Calculated properties

When Cd on Ge's site in rutile GeO2 [P42/mnm] (charge -1, spin 1/2, about D2h symmetry, nucleus: Ge with 6 O at 1.87 to 1.91 Å, 5.76 Å from the atom with the most spin, mean of 2 alike) is calculated with PBEsol on HSE06 geometries (remark: the sign means little, as η is near 1), the quadrupole coupling eQVzz/h of ⁷³Ge is -17.9 MHz.